Calculated properties

Q: What does r2SCAN meta-GGA give for Sc2W2C3 (C2/m) (no spin)?
A: The formation energy is -0.51 eV/atom.

Task: estimate the r²SCAN+U result for Li2FeF4 (C2/m).
Answer: formation energy -2.80 eV/atom

Task: estimate the r2SCAN meta-GGA result for LiCa6Ni5N6 (P2/m).
Answer: formation energy -0.78 eV/atom

Q: What does r²SCAN+rVV10 give for Nb2Ni3P4 (P-3m1)?
A: The formation energy is -0.74 eV/atom.

Q: What does r²SCAN+rVV10 give for SrAlSi5O2N7 (P1)?
A: The formation energy is -1.80 eV/atom.

Q: What does r²SCAN+U give for Li2CrNbV2O8 (C2/c)?
A: The formation energy is -2.59 eV/atom.

Q: What does r²SCAN+rVV10 give for Bi2WTe5 (R-3m)?
A: The formation energy is -0.02 eV/atom.

Task: estimate the r2SCAN meta-GGA result for Mn3As (Pm-3n).
Answer: formation energy -0.10 eV/atom

Q: What does r²SCAN+U give for Y2V2O7 (Fd-3m)?
A: The formation energy is -3.21 eV/atom.

Q: What does r²SCAN+rVV10 give for Au4PCl (P-3)?
A: The formation energy is -0.11 eV/atom.

Task: estimate the r2SCAN meta-GGA result for Na4WSe4S (P21).
Answer: formation energy -0.96 eV/atom

Q: What does HSE06 hybrid DFT give for FeSc2TaS6 (P-31m)?
A: The formation energy is -1.53 eV/atom.